{"formula": "LaPtSn2", "sg": "P21/m", "xc": "optB88-vdW", "density of electronic states g(E) within roughly 0.4 eV on either side of the Fermi level [states/eV per atom]": 0.390}
{"formula": "PtSSe", "case": "substitutional iodine impurity at the selenium site in a sheet, 1 in every 12 substituted", "xc": "DFT (PBEsol)", "remark": "doubtful", "E_vac − EF [eV]": 5.03}
{"formula": "Zr₂Sn", "sg": "Pnma", "xc": "PET-MAD-S 1.6 (machine-learned potential)", "formation energy [eV per atom]": -0.54}
{"formula": "B2 VRu", "sg": "Pm-3m", "case": "Lu substituting for V, 12.5% Lu", "xc": "PBEsol+SOC", "density of electronic states g(E) within roughly 0.4 eV on either side of the Fermi level [states/eV per atom]": 1.278, "max. abs. orbital moment on a single atom [μ_B]": 0.008}